CaGa₄ (space group I4/mmm), on the lattice of BaGa4 / DFT (r2SCAN) / mean nearest-neighbour distance 2.779 Å / mean distance between the calcium site and the 16 closest atoms 3.495 Å
MgMn5SSe5 (space group Cm), on the lattice of Ca5MgSSe5 / hybrid DFT (HSE06) / mean nearest-neighbour distance 2.597 Å / mean distance between the manganese site and the 6 closest atoms 2.946 Å
MgZr₂Rh₃ (space group P4/mmm), on the lattice of MgTi2Rh3 / DFT (r2SCAN) / mean nearest-neighbour distance 2.664 Å / mean distance between the zirconium site and the 8 closest atoms 2.702 Å
NbWAu₂ (space group Pmmm), on the lattice of NbWIr2 / DFT (r2SCAN) / mean nearest-neighbour distance 2.763 Å / mean distance between the gold site and the 12 closest atoms 2.789 Å